vacancy on an O site with F incorporated, near the interface of SiO2 on Si(001) (structure model 3), 5.6 Å into the amorphous SiO2 from interface 1 | r²SCAN (remark: one site in one model; not checked against measurements) | F binding energy (positive if bound) relative to interstitial F 5.2 Å into amorphous SiO2, Fermi level at the VBM of Si 2.31 eV | fluorine binding energy relative to the interstitial 5.2 Å inside amorphous SiO2, with the Fermi level at the middle of the Si band gap (positive if bound) 1.55 eV | fluorine binding energy relative to the interstitial 5.2 Å inside amorphous SiO2, with the Fermi level at the silicon conduction band minimum (positive if bound) 0.83 eV